First-principles data

Calculations on B2Nb3Ru5 (space group P4/mbm) with r2SCAN with spin–orbit coupling (remark: The undoped crystal's own electrons and holes change the coefficient by 10 μV/K or more up to 10²¹ per cm³ at 300 K, up to 10²¹ at 600 K and up to 10²¹ at 900 K, and the second set's often at heavier doping and lower temperature too. Those values hang on the overlap, and on giving electrons and holes the same relaxation time. r2SCAN can close a real gap) yield a undoped Seebeck coefficient (300 K) of 7 μV/K, a undoped Seebeck coefficient (600 K) of 8 μV/K and a undoped Seebeck coefficient (900 K) of 5 μV/K.
Calculations on U2O(PO4)2 (uranium(IV) oxide phosphate) (space group Cmce) with r2SCAN+U yield a nearest neighbours (P–O) of 1.51 Å and a nearest neighbours (U–O) of 2.08 Å.
Calculations on Br5Cs3Mn (space group I4/mcm) with r2SCAN+U+rVV10 and HSE06 yield an electronic permittivity of 2.82, an ionic permittivity of 3.06, a refractive index of 1.68, a birefringence of 0.005, a reflectance below the gap of 0.064 and an electronic polarisability of 31.1 Å³ per formula unit.
With r2SCAN+U, we obtain for Ba4CrLaO15Ti4 (space group Cmmm) (remark: has imaginary modes; without LO-TO splitting) a highest zone-center phonon of 739 cm⁻¹.